Calculated properties

Calculations on RuCo4Ni3 (#25) with r²SCAN (remark: doubtful) yield a G_Hill of 87.28 GPa, an isotropic Young's modulus in the Voigt–Reuss–Hill (VRH) scheme of 230.9 GPa, a VRH Poisson's ratio of 0.323, a longitudinal sound velocity v_l (polycrystalline) of 5.910 km/s, a polycrystalline transverse sound velocity of 3.023 km/s and an elastic Debye temperature θ_D of 451.4 K.